Computed values

SrMgSi2F12 in P-3, trigonal; G0W0@r²SCAN; calculated excess of the least direct gap over the band gap by G0W0, before the exciton: 0.03 eV